sapphire (alumina), Hᵢ–V(Al) pair, charge 0, spin 1, about C1 symmetry, nucleus: Al with 6 O at 1.82 to 1.99 Å, 4.91 Å from the atom with the most spin; PBEsol on HSE06 geometries (remark: the ground state is unsure; the isotropic part lacks core polarization); isotropic ²⁷Al hyperfine coupling a -8.38 MHz; axial ²⁷Al hyperfine coupling b (A∥ = a + 2b) 0.44 MHz
wurtzite AlN (P63mc), As on Al's site, charge +1, spin 1/2, about Cs symmetry, nucleus: Al with 4 N at 1.88 to 1.90 Å, 4.68 Å from the atom with the most spin, mean of 2 alike; r2SCAN on HSE06 geometries (remark: this charge is never the stable one; rough, as it's sensitive to the k-mesh; the isotropic part lacks core polarization); isotropic ²⁷Al hyperfine coupling a 8.47 MHz; axial ²⁷Al hyperfine coupling b (A∥ = a + 2b) 0.35 MHz